Calculated properties

Calculations on the (001) face of Ta6WC7 [C2/m] (13.9 Å film) with hybrid DFT (HSE06) yield a calculated band gap of 0.00 eV. Calculations on the (100) face of WMo10 [C2/m] (14.3 Å film) with SOGGA yield a calculated band gap of 0.00 eV. Calculations on TiSnPtS6 [R3] with HSE06+D3 yield a calculated band gap of 1.56 eV. Calculations on the (100) face of LaRh2B2N [I4/mmm] (3.9 Å film) with hybrid DFT (HSE06) yield a calculated band gap of 0.39 eV. Calculations on SrLaZn2Si2 [P-3m1] with HISS yield a calculated band gap of 0.00 eV. Calculations on the (10-10) surface of Hf2Mn3Ga [P63/mmc] (12.7 Å film) with hybrid DFT (HSE06) yield a calculated band gap of 0.00 eV. With HSEsol, we obtain for the (110) surface of Ag5Al2 [I4/mmm] (8.7 Å film) a calculated band gap of 0.00 eV. Calculations on the (10-10) face of La3AuAl3Si2 [P-62m] (12.5 Å film) with hybrid DFT (HSE06) yield a calculated band gap of 0.00 eV. Calculations on the (101) face of PtIn2 [I4/mcm] (10.6 Å film) with HSEsol+SOC yield a calculated band gap of 0.00 eV. With hybrid DFT (HSE06), we obtain for the (100) face of ordered CdSe0.5Te0.5 [P4/nmm] (4.2 Å film) a calculated band gap of 1.36 eV. With HSE06@PBE, we obtain for a 2D sheet of ordered GaSe0.5S0.5 [R3m] (1 layer) a calculated band gap of 3.12 eV. With TM, we obtain for AuIn3 [Pmmn] a calculated band gap of 0.00 eV. Calculations on a thin film exposing the (001) face of CoNi2 (about 12 Å thick ({111} on the underlying cubic axes), with Pt for the outermost Ni) with hybrid DFT (HSE06) yield a calculated band gap of 0.00 eV. With DFT (r2SCAN), we obtain for NbSn3S8 [C2/m] a calculated band gap of 0.00 eV. With TASK, we obtain for the (100) face of BeCd2SeTe2 [Imm2] (8.4 Å film) a calculated band gap of 2.54 eV. Calculations on TaMnGe [P-62m] with HSE12s yield a calculated band gap of 0.00 eV.